First-principles data

Crystal & Space group & Functional & Result \\
\hline
Sc2Ni6B & R-3m & r²SCAN & mean Sc Bader volume 9.6 Å3; mean Ni Bader volume 13.2 Å3; mean B Bader volume 7.7 Å3 \\
InFeKH6 & P312 & r²SCAN & E_f -0.07 eV atom⁻¹ \\
TaZrSi2As2 & P4mm & r²SCAN & Zr 4d PDOS per atom integrated over occupied states 3.2; occupied Zr 4d band center relative to the Fermi level -2.53 eV; Ta 5d PDOS per atom integrated over occupied states 4.1; occupied Ta 5d band center relative to the Fermi level -3.04 eV; Si 3p PDOS per atom integrated over occupied states 2.8; As 4s PDOS per atom integrated over occupied states 1.6 \\
Rb3SbS3 & P2_13 & r²SCAN+rVV10 shifted to the HSE06 gap & n_∞ 1.99; electronic part of the relative permittivity (ε_el) 3.98; real refractive index (589 nm) 2.09; ν_d 13; photon energy hν at the 1 per micron onset of direct absorption 3.66 eV; calculated absorption onset energy minus bandgap 0.09 eV \\
BaAg2SiTe4 & I222 & r²SCAN+rVV10 & main component V_zz of the EFG tensor at Si 0.66 ×10²¹ V/m²; electric field gradient asymmetry η at the silicon nucleus 0.49; main component V_zz of the EFG tensor at Te 41.0 ×10²¹ V/m²; electric field gradient asymmetry η at the tellurium nucleus 0.70 \\
Ag5SrSe4 & Immm & r²SCAN & average volume per atom 24.2 Å³ per atom \\
MgZn4 & Cmcm & r²SCAN & imaginary part of the interband dielectric function at 0.5 eV 150; imaginary part of the interband dielectric function at 0.75 eV 134; imaginary part of the interband dielectric function at 1 eV 79; imaginary part of the interband dielectric function at 1.25 eV 59; imaginary part of the interband dielectric function at 1.5 eV 47; imaginary part of the interband dielectric function at 2 eV 26 \\
Ga3CuHf2 & Cm & r²SCAN & mean imaginary dielectric constant ε₂ due to interband transitions at wavelengths of 800 to 2500 nm 31 \\
IrCu5Al6 & Immm & r²SCAN & shear modulus 61.5 GPa; E-modulus 163 GPa; Poisson's coefficient ν 0.32; density ρ 7.15 g cm⁻³; hydrostatic bulk modulus 153 GPa; universal anisotropy index (5G_V/G_R + K_V/K_R − 6) 3.8 \\
AlNi9Cr2 & P4/mmm & r²SCAN & μ_Cr 2.52 Bohr magnetons \\
WVTa & Imma & r²SCAN & density of states at the Fermi level 0.44 per eV per atom \\
Au6TiSc & Pmm2 & r²SCAN & total DOS at the Fermi energy calculated with SOC 0.35 per eV per atom \\